Simulation summary

At the PBEsol ΔSCF on r2SCAN+rVV10 geometries level, a surface F atom (bonded to Hf; 0.5 Å below the adsorbate-free surface's top heavy atom) beside intact adsorbed MeSH on fluorinated monoclinic HfO2(-111), with 18.3 F per nm² (coverage 0.76 per nm²) (remark: its lab check passed, but had no case like this; the surface is metastable, as it has a lower form; a bond of the surface opens) shows a F 1s binding energy (referenced to the vacuum level of the adsorbate-free surface, calibrated to one measured line) of 691.07 eV.